First-principles data

r2SCAN predicts that La2PdAl in R3m has a DOS at the Fermi level of 0.93 per eV per atom. r2SCAN predicts that Sn8Sr in I4/mmm, tetragonal has a shortest Sn–Sn distance of 2.99 Å and a closest Sr–Sn contact distance of 3.54 Å. r2SCAN predicts that Au2F5 in P-1 has an avg. Bader vol. (Au) of 18.1 Å^3 and an avg. Bader vol. (F) of 13.9 Å^3. r2SCAN gives NbNa7P4 in Pmn21, orthorhombic a calculated bandgap of 1.55 eV. r2SCAN gives GaIr2MgSr2 in Ibam, orthorhombic a ΔEf of -0.42 eV/atom. r2SCAN+U+rVV10 predicts that Mn3NaI8 in R-3m, rhombohedral has a Bader partial charge averaged over Na sites of 0.84 e, a Bader partial charge averaged over Mn sites of 1.22 e and a Bader partial charge averaged over I sites of -0.56 e. r2SCAN predicts that PrPdSb in P63/mmc has a Bader partial charge averaged over Pr sites of 1.64 e, a Bader partial charge averaged over Pd sites of -0.86 e and a Bader partial charge averaged over Sb sites of -0.79 e. r2SCAN gives In4ZnBa in Cmcm, orthorhombic a partial DOS of Ba 5d states at EF per eV and Ba atom of 0.41, a partial DOS of Zn 3d states at EF per eV and Zn atom of 0.009, a partial DOS of In 5s states at EF per eV and In atom of 0.10 and a partial DOS of In 5p states at EF per eV and In atom of 0.32. r2SCAN predicts that Ni9S10 in P-1 has a volume of 14.3 A^3/atom. r2SCAN predicts that Ga4Pt3Sr2Ge in P-4m2, tetragonal has a L* value of 85, an a* value of -4, a b* coordinate in CIELAB colour space of 8 and a C* of 9. r2SCAN predicts that Pd2MgSc2 in Immm, orthorhombic has a L* value of 74, an a* value of 4, a b* coordinate in CIELAB colour space of 6 and a C* of 7. r2SCAN+rVV10 predicts that Ba4RbSb3O in I4/mcm, tetragonal has a Rb-site Vzz of 4.33 ×10²¹ V/m², a η of the EFG at Rb of 0.00, a magnitude of the Rb quadrupole coupling constant of 14.0 MHz, a Rb NQR frequency ν_NQR (highest line) of 6.99 MHz, a Ba-site Vzz of -7.65 ×10²¹ V/m² and a η of the EFG at Ba of 0.94. r2SCAN predicts that TmTl2F5 in Immm, orthorhombic has a closest Tm–F contact distance of 2.12 Å and a closest Tl–F contact distance of 2.69 Å. r2SCAN+rVV10 gives Bi3SbAs4 in Pm-3m, cubic an avg. Bader vol. (Bi) of 25.7 Å^3, an avg. Bader vol. (Sb) of 26.0 Å^3 and an avg. Bader vol. (As) of 26.1 Å^3. r2SCAN+rVV10 gives C9H13F6N2O2PRu in P1, triclinic an energy offset between the first and second valence bands of 0.07 eV. r2SCAN shifted to the HSE06 gap predicts that BiY3K4O8 in R-3m, rhombohedral has a long-wavelength index of refraction of 1.93, a high-frequency dielectric constant of 3.72, a n(589 nm) of 1.98, a Δn(λ → ∞) of 0.099, a 589 nm birefringence of 0.104 and an Abbe no. of 27.